r2SCAN+U gives KPbFeOF6 [P21/m] a mean electron effective mass of 29.00 electron masses.
r2SCAN+U+rVV10 predicts that Cu2NiBr8 [P-1] has a mean electron effective mass of 7.20 electron masses.